Computed values

fluorine-functionalized amorphous HfO₂ at a coverage of 6.7 F/nm², reaction [C4H9S]* + Ru(tmm)(CO)3 → [C4H9S]Ru(tmm)(CO)2* + CO (Ru(tmm)(CO)3 = tricarbonyl(trimethylenemethane)ruthenium) at a full inhibitor layer of butanethiol (bound by BuSH + F* → C4H9S* + HF; 4.2 per nm²), 1.19 nm² cell by optB88-vdW//r2SCAN+rVV10 (remark: not checked against measurements; one patch of a glass that a learned potential made; the slab has a lower form) => energy of the adsorbed products relative to the separated reactants 1.00 eV, net reaction energy with reactants and products at infinite separation 1.25 eV
dimerized (100) face of Si₀.₅Ge₀.₅ (2×1 reconstruction, every dimer atom singly Cl-terminated), reaction Cl* + Si3H8 → H* + SiH(SiH3)2Cl, 1.22 nm² cell by optB88-vdW//r2SCAN+rVV10 (remark: not checked against measurements; one random arrangement of the alloy) => energy of the adsorbed products relative to the separated reactants -0.67 eV, net reaction energy with reactants and products at infinite separation -0.13 eV, by-product desorption energy 0.54 eV
amorphous MoO3 with 4.1 OH per nm² (a model of molybdenum's native oxide), reaction O-H* + Ru(EtCp)2 → O-Ru(EtCp)* + EtCpH (Ru(EtCp)2 = bis(ethylcyclopentadienyl)ruthenium) at a full inhibitor layer of pyridine (bound by pyridine → C5H4N* + H*; 2.0 per nm²), less one molecule per cell,, 1.46 nm² cell by rev-vdW-DF2//r2SCAN+rVV10 (remark: not checked against measurements; one patch of a glass that a learned potential made) => net reaction energy with reactants and products at infinite separation 1.15 eV
amorphous SiO2 with 4.1 OH per nm², reaction RuCpEt(CO)2 → Ru(C5H5)Et(CO)* + CO (RuCpEt(CO)2 = dicarbonyl(cyclopentadienyl)(ethyl)ruthenium) at a full inhibitor layer of acetic acid (bound by AcOH + OH* → C2H3O2* + H2O; 3.4 per nm²), 1.45 nm² cell by rev-vdW-DF2//r2SCAN+rVV10 (remark: not checked against measurements; one patch of a glass that a learned potential made; the slab has a lower form) => energy of the adsorbed products relative to the separated reactants 1.62 eV
bare TiN(100) surface, reaction MoO2(acac)2 → C10H13MoO6* + H* (by C-H scission, with the H going to the surface's N; MoO2(acac)2 = bis(acetylacetonato)dioxomolybdenum), 1.78 nm² cell by optB88-vdW//r2SCAN+rVV10 (remark: not checked against measurements) => energy of the adsorbed products relative to the separated reactants -4.23 eV
non-crystalline Al₂O₃ with 7.2 surface OH groups per square nanometer, reaction GaCl3 → GaCl2* + Cl* at a full inhibitor layer of aniline (bound by aniline + OH* → C6H6N* + H2O; 4.5 per nm²), less one molecule per cell,, 1.11 nm² cell by rev-vdW-DF2//r2SCAN+rVV10 (remark: not checked against measurements; one patch of a glass that a learned potential made; the slab has a lower form) => energy of the adsorbed products relative to the separated reactants -1.28 eV
bare Co(0001), reaction Ru(acac)3 → Ru(acac)2* + acac* (Ru(acac)3 = tris(acetylacetonato)ruthenium), 1.47 nm² cell by optB88-vdW//r2SCAN+rVV10 (remark: not checked against measurements) => reaction energy from the separated reactants to the adsorbed products, with the surface annealed -2.79 eV
Ru(0001) slab carrying a complete H adlayer in the fcc hollows, reaction MoF6 → MoF5* + F*, 1.01 nm² cell by optB88-vdW//r2SCAN+rVV10 (remark: not checked against measurements) => energy of the adsorbed products relative to the separated reactants 1.01 eV
clean W(110) surface, reaction HfCl4 → HfCl3* + Cl* at a full inhibitor layer of (tert-butyl)(dimethylamino)dimethylsilane (bound by SiMe2(tBu)(NMe2) → SiC8H20N* + ½ H2; 2.0 per nm²), 1.48 nm² cell by optB88-vdW//r2SCAN+rVV10 (remark: not checked against measurements; the inhibitors move aside, over an unknown barrier) => energy of the adsorbed products relative to the separated reactants -0.66 eV
clean Cu(111) surface, reaction Ru(chd)(CO)3 → Ru(CO)3* + chd* (Ru(chd)(CO)3 = tricarbonyl(1,3-cyclohexadiene)ruthenium) at a full inhibitor layer of acetylacetone (enol) (bound by Hacac → C5H7O2* + ½ H2; 2.7 per nm²), 1.48 nm² cell by r2SCAN+rVV10 (remark: not checked against measurements; the inhibitors move aside, over an unknown barrier) => energy of the adsorbed products relative to the separated reactants -0.67 eV
amorphous WO3 with 4.1 OH per nm² (a model of tungsten's native oxide), reaction Mo(PhEt)2 → C16H19Mo* + H* (by C-H scission; Mo(PhEt)2 = bis(ethylbenzene)molybdenum), 1.46 nm² cell by r2SCAN+rVV10 (remark: not checked against measurements; one patch of a glass that a learned potential made) => energy of the adsorbed products relative to the separated reactants -0.23 eV
hydroxylated hexagonal La₂O₃(0001) slab with a surface OH concentration of 10.0 nm⁻², reaction [C4H9S]* + MoO2Cl2 → Cl* + [C4H9S]MoO2Cl at a full inhibitor layer of butanethiol (bound by BuSH + OH* → C4H9S* + H2O; 5.8 per nm²), less one molecule per cell,, 1.20 nm² cell by r2SCAN+rVV10 (remark: not checked against measurements; other bonds change too; the slab has a lower form; the surface has many forms, and lower ones may exist) => net reaction energy with reactants and products at infinite separation -0.06 eV
OH-terminated wurtzite ZnO(0001) with a bridging hydroxyl density of 5.6 nm⁻², reaction O-H* + Ru(EtCp)2 → O-Ru(EtCp)* + EtCpH (Ru(EtCp)2 = bis(ethylcyclopentadienyl)ruthenium), 1.08 nm² cell by optB88-vdW//r2SCAN+rVV10 (remark: not checked against measurements; the polar slab has an unscreened field) => energy of the adsorbed products relative to the separated reactants 0.01 eV, net reaction energy with reactants and products at infinite separation 1.14 eV, by-product desorption energy 1.13 eV
clean Mo(110) surface, reaction MoO2Cl2 → MoOCl2* + O* at a full inhibitor layer of 1-octanethiol (bound by OctSH → C8H17S* + ½ H2; 5.9 per nm²), less one molecule per cell,, 1.54 nm² cell by rev-vdW-DF2//r2SCAN+rVV10 (remark: not checked against measurements; the inhibitors move aside, over an unknown barrier; the reference layer relaxed to a lower form) => energy of the adsorbed products relative to the separated reactants -3.50 eV
amorphous Si3N4 with 4.3 NH2 and 4.3 NH per nm², reaction Ru(acac)2(CO)2 → Ru(acac)2(CO)* + CO (Ru(acac)2(CO)2 = bis(acetylacetonato)dicarbonylruthenium), 2.33 nm² cell by HSE06-D3(BJ)//r2SCAN+rVV10 (remark: not checked against measurements; its edge-sharing tetrahedra may be unusually reactive; one patch of a glass that a learned potential made; the slab has a lower form) => energy of the adsorbed products relative to the separated reactants -0.50 eV, net reaction energy with reactants and products at infinite separation -0.21 eV, by-product desorption energy 0.29 eV
bare W-terminated (0001) WC, reaction MoF6 → MoF4* + F* + F* (in which further bonds part too), 0.88 nm² cell by rev-vdW-DF2//r2SCAN+rVV10 (remark: not checked against measurements; other bonds change too) => reaction energy from the separated reactants to the adsorbed products, with the surface annealed -4.89 eV
Ge(100)-(2×1) with H-Ge-Ge-H surface dimers (one H per dimer atom), reaction Ge-H* + B2H6 → Ge-B2H5* + H2, 1.28 nm² cell by rev-vdW-DF2//r2SCAN+rVV10 (remark: not checked against measurements; other bonds change too) => energy of the adsorbed products relative to the separated reactants -0.15 eV, net reaction energy with reactants and products at infinite separation -0.10 eV, by-product desorption energy 0.05 eV
non-crystalline RuO₂ skin on Ru(0001) carrying 3.8 OH groups per nm² (native oxide of ruthenium, modelled), reaction O-H* + Mo(NtBu)2(NMe2)2 → O-Mo(NtBu)2(NMe2)* + HNMe2 (Mo(NtBu)2(NMe2)2 = bis(tert-butylimido)bis(dimethylamido)molybdenum), 1.57 nm² cell by rev-vdW-DF2//r2SCAN+rVV10 (remark: not checked against measurements; its electronic state is in doubt; one patch of a glass that a learned potential made) => energy of the adsorbed products relative to the separated reactants -2.50 eV, net reaction energy with reactants and products at infinite separation -1.88 eV, by-product desorption energy 0.62 eV
bare (010) surface plane of NiSi (Pnma indexing, shortest cell edge along b), reaction MoCl5 → MoCl4* + Cl* at a full inhibitor layer of butanethiol (bound by BuSH → C4H9S* + H*; 4.4 per nm²), 1.13 nm² cell by optB88-vdW//r2SCAN+rVV10 (remark: not checked against measurements; other bonds change too; the slab has a lower form) => energy of the adsorbed products relative to the separated reactants -0.70 eV
amorphous TiO2 with 4.1 OH per nm², carrying the product of O-H* + Ru(chd)(CO)3 → O-Ru(CO)3(chd·H)*, reaction Ru(CO)3(chd·H)* + H2 → RuH(CO)3(chd·H)* + H* (with that H on an atom that held the fragment), 1.46 nm² cell by rev-vdW-DF2//r2SCAN+rVV10 (remark: not checked against measurements; one patch of a glass that a learned potential made) => energy of the adsorbed products relative to the separated reactants 0.23 eV